Simulation summary

r²SCAN predicts that an orthorhombic V<sub>12</sub>FeGe<sub>3</sub>(100) slab (Pmmm) has a surface energy of 2.35 J/m².
r²SCAN predicts that the (010) surface of TiTa2C3 (Immm) has a work function of 3.52 eV.